formula & space group & method & r.m.s. amplitude of thermal vibration of Sr along the c-axis at T = 298 K [Å] & root mean square atomic displacement (Sr, ⊥ c, 298 K) [Å] & r.m.s. amplitude of thermal vibration of Zn along the c-axis at T = 298 K [Å] & root mean square atomic displacement (Zn, ⊥ c, 298 K) [Å] & r.m.s. amplitude of thermal vibration of N along the c-axis at T = 298 K [Å] & root mean square atomic displacement (N, ⊥ c, 298 K) [Å] \\
\hline
SrZn$_2$N$_2$ & P$\bar{3}$m1, no. 164 & r2SCAN meta-GGA & 0.080 & 0.070 & 0.076 & 0.081 & 0.077 & 0.071 \\